DFT results

When the reaction Ni(CH2CHCH2)(Cp)* → Ni(CH2CHCH)(Cp)* + H* on Si-terminated NiSi2(111) precovered with 2.6 N(CH3)2 per nm² (surface cell area 1.15 nm²) is calculated with harmonic transition-state theory on r²SCAN+rVV10//rev-vdW-DF2 (remark: the same calculation in rev-vdW-DF2 missed its lab check on clean surfaces' barriers; may be too fast, as any rise to the separated fragments isn't counted), the log10 of the forward rate constant in s⁻¹ (200 °C) is 0.1, the log10 of the forward rate constant in s⁻¹ (300 °C) is 2.5, the log10 of the forward rate constant in s⁻¹ (400 °C) is 4.2 and the log10 of the reaction probability per collision from the gas (300 °C, if the layer doesn't block it) is -3.8.
When a shorted capacitor of polar (Pca21) Hf0.5Zr0.5O2 (001) on Ti-ended TiN(111) and under Mo(110) (8 cation planes thick, ordered alloy, rock-salt TiN and bcc Mo strained to fit the film, abrupt single-domain model, polarization counted from cubic fluorite, polarized away from the top interface) is calculated with PBEsol on r²SCAN+rVV10 geometries (remark: the same calculation in HSE06 missed its lab check; the film became distorted at an interface), the electron barrier (interface that the polarization points away from) is 1.26 eV, the electron barrier (interface that the polarization points toward) is 0.30 eV, the hole barrier (interface that the polarization points away from) is 2.74 eV and the hole barrier (interface that the polarization points toward) is 3.69 eV.
When the elementary step Ru(acac)2(CO)$_2$(ads) → Ru(acac)(CO)$_2$(ads) + acac(ads) on CO-precovered Ru(0001) (5.7 CO/nm²) (1.59 nm² cell, acac: acetylacetonate) is calculated with harmonic transition-state theory on RPBE//rev-vdW-DF2 (remark: a lower path may have been missed; any barrier to entering the layer is left out; DFT didn't follow the whole path; may be too fast, as any rise to the separated fragments isn't counted), the log10 of the reaction probability per collision from the gas (300 °C, if the layer doesn't block it) is -33.6.
When the ligand transfer F* + SiHCl(CH3)2 → Cl* + SiHF(CH3)2, which hands Cl to a top Zr atom (originally bonded to 6 F) on amorphous ZrF4 (1.39 nm² cell) is calculated with ωB97M-V//r²SCAN+rVV10 (remark: not checked against measurements; one site of one small amorphous model), the adsorption energy before reaction (negative if bound) is -0.75 eV, the reaction energy (from the separated reactants to the separated products) is -0.10 eV, the reaction energy (from the separated reactants to the adsorbed products, before desorption) is -0.88 eV and the desorption energy of the gaseous product is 0.78 eV.